| formula | space group | system | method | remark | result |
|---|---|---|---|---|---|
| N on O's site in amorphous Ga-Zn oxide (Ga:Zn = 1:2) | - | at an O site originally bonded to Ga at 1.89 Å, Ga at 1.95 Å, Zn at 2.09 Å, Zn at 2.15 Å | HSE06 | a learned potential made the glass; not checked against measurements, and a related check on crystals missed; the RPA puts such levels lower in energy; one site in one model; may include the glass's own relaxation | charge-state transition level (+/-) under the CBM 0.91 eV |
| amorphous In-Ga oxide (In:Ga = 2:1) | - | O atom (bonded to 3 In and 1 Ga; 2.71 Å from the defect) at interstitial H (charge -1; as H on metal; nearest metals Ga at 1.7 Å, In at 2.2 Å, In at 2.8 Å, Ga at 2.9 Å and Ga at 3.1 Å) | r2SCAN | not checked against measurements; a learned potential made the glass; the structure isn't a minimum in HSE06; usually not the lowest form at this charge; without the cell's charged background, about 0.2 eV higher per unit of positive charge; with the core hole its sign may differ | O 1s XPS binding energy shift (initial-state approximation) referenced to the mean of all O sites in the defect-free film 0.42 eV; change in the atom's initial-state O 1s binding energy on introducing the defect 0.10 eV |
| reaction SiH3CH3* → SiH2CH3* + H* on Si-terminated Mo3Si(110) precovered with 3.7 PF3 per nm² | - | periodic surface cell of 1.35 square nanometres | harmonic transition-state theory on r²SCAN+rVV10//rev-vdW-DF2 | the same calculation in rev-vdW-DF2 missed its lab check on clean surfaces' barriers; the layer rearranges into a higher form than its reference, and a lower one may exist; the saddle has no imaginary mode on a rigid slab | log10 k_f(200 °C) in s⁻¹ 12.1; log10 k_f(300 °C) in s⁻¹ 12.1; log10 k_f(400 °C) in s⁻¹ 12.2; log10(k_rev/s⁻¹) at 300 °C, per site at unit coverages 10.3 |
| amorphous SiO2 surface with 4.1 OH groups per nm² | - | band of the O-H stretch of weakly hydrogen-bonded OH bonded to Hf and Si (one mode per cell) at the reacting site after the step O-H* + O-Hf(OH)3* → (O)2Hf(OH)2* + H2O (earlier: HfCl4 binds at O-H and loses Cl as HCl, then H2O replaces the grafted group's Cl with OH, releasing HCl (three times)), slab model with a cell area of 1.5 nm² | r²SCAN+rVV10 | one small patch, and a learned potential made the glass; the product may have lower forms | mean length of the bonds involved in the stretch 0.969 Å; longitudinal interatomic force constant (Cartesian IFC) of the bond 45.9 eV/Å²; hydrogen-to-oxygen distance in the hydrogen bond 2.55 Å |
| (110) surface of germanium with every outermost atom terminated by a single hydrogen atom | - | etch step (*Ge)(*GeH)2Ge• + CCl4(g) → (*Ge)(*GeH)2GeCl + CCl3(g) (the dangling bond taking Cl from CCl4), lateral cell size: 1.36 nm² | r²SCAN+rVV10 | its k-points omit Γ, so the gap may be too wide | position of the slab's highest filled level prior to reaction, with the vacuum level set to zero -4.88 eV; vacuum-referenced lowest unoccupied eigenvalue of the slab prior to the step -4.07 eV; highest occupied energy level of the slab relative to vacuum after the reaction step and removal of any gaseous product -5.20 eV |
| bixbyite indium oxide | Ia-3, No. 206 | O_i-W_In complex, charge state +1, C1 symmetry | RPBE at r²SCAN's lattice | - | O–W bond length at the defect 1.841 Å |
| SiH3 adsorbed on Si-terminated NiSi2(111) precovered with 7.8 Cl per nm² | - | 1.15 nm² cell | r²SCAN+rVV10//rev-vdW-DF2 | the same calculation in rev-vdW-DF2 missed its lab check on clean surfaces; the surface itself rearranges; the layer rearranges into a higher form than its reference, and a lower one may exist | formation energy (reference species: SiH4(g), H2(g)) 0.77 eV; weakening of adsorption relative to the clean surface (positive if weaker) 1.52 eV |
| amorphous In-Ga-Zn oxide (In:Ga:Zn = 3:2:1) | - | In atom (with a share of the trapped electrons; neighbours O at 2.10, 2.16 and 2.29 Å; nearest metal In at 2.99 Å; 2.49 Å from the defect) at interstitial H (charge -1; as a hydroxyl; nearest metals In at 2.5 Å, In at 2.6 Å, Ga at 2.6 Å, In at 2.6 Å and In at 2.8 Å) | LAK ΔSCF on r²SCAN geometries | not checked against measurements; a learned potential made the glass; it may ionize in a larger cell; metals trap two of the electrons, and in HSE06 such forms are almost never as stable as charge +1; without the cell's charged background, about 0.2 eV higher per unit of positive charge | In 3d core-level binding energy shift relative to the In average in the defect-free film -0.39 eV |